* TiNbV2N4 (titanium niobium vanadium nitride) (space group P3m1, #156): PET-OMat-S (machine-learned potential) volume 11 Å3/atom